Calculated properties

* intermetallic RhAl3 (space group No. 194), (0001) facet, 3.9 Å thick: r2SCAN+rVV10 (remark: doubtful: it includes the strain energy of another functional's geometry) surface energy σ 1.89 J m⁻²
* intermetallic Ca2MgPd2 (space group No. 71), (100) facet, 10.8 Å thick: r2SCAN+rVV10 (remark: doubtful: it includes the strain energy of another functional's geometry) surface energy σ 1.08 J m⁻²
* intermetallic Sr5Ca2 (space group No. 15), (001) facet, 5.3 Å thick: r2SCAN (remark: doubtful: it includes the strain energy of another functional's geometry) surface energy σ 0.48 J m⁻²
* intermetallic FeNi5 (space group No. 65), (010) facet, 5.2 Å thick: LDA (remark: doubtful: it includes the strain energy of another functional's geometry) surface energy σ 3.22 J m⁻²
* MgLa2O4 (magnesium lanthanum oxide) (space group No. 64), (110) facet, 12.5 Å thick: HSE06 surface energy σ 1.28 J m⁻²
* intermetallic La3AuAg3 (space group No. 44), (100) facet, 5.6 Å thick: HSE06 (remark: doubtful: it includes the strain energy of another functional's geometry) surface energy σ 0.82 J m⁻²
* Ge4S2SeTe (space group P21/m), (010) surface, 9.8 Å film: HSE06 (remark: doubtful: it includes the strain energy of another functional's geometry) surface energy σ 0.14 J m⁻²
* BaMgF4 (barium magnesium fluoride) (space group No. 63), (010) facet, 21.6 Å thick: r2SCAN-L (remark: doubtful: it includes the strain energy of another functional's geometry) surface energy σ 0.34 J m⁻²
* intermetallic TaNbW6 (space group No. 44), (100) facet, 7.9 Å thick: BEEF-vdW (remark: doubtful: it includes the strain energy of another functional's geometry) surface energy σ 3.91 J m⁻²
* intermetallic TiFe2Co5 (space group No. 139), (100) facet, 9.6 Å thick: PBEsol (remark: doubtful) surface energy σ 2.65 J m⁻²
* Cs2TiF4Cl2 (space group C2/m), (010) surface, 13.7 Å film: PBEsol surface energy σ 0.12 J m⁻²
* intermetallic ZrTaIr2 (space group No. 123), (110) facet, 6.3 Å thick: r2SCAN+SOC surface energy σ 2.33 J m⁻²